Computed values

HSE06 gives MoAlGe2 [P42/mnm, no. 136] a theoretical bandgap of 0.0 eV.
HSEsol predicts that Ba6Sn2NBr [P21/c] has a theoretical bandgap of 0.9 eV.
HSEsol gives BeTe [F-43m, no. 216] a theoretical bandgap of 2.5 eV. Experiment gives it a band gap of 2.8 eV (indirect).
HSE06 predicts that PdSnS [Pca21, no. 29] has a theoretical bandgap of 0.3 eV.